Simulation summary

[HISS] near-interface Si dangling bond with three C neighbours in SiO2 on the polar 4H-SiC surfaces, depth 0.8 Å in the 4H-SiC, SiO2 on Si-face (0001), interface 1 (remark: one site in one model; shallow levels aren't counted): stable charge state at the VBM of 4H-SiC = 1 e, most stable charge state when E_F lies at the CBM of 4H-SiC = -1 e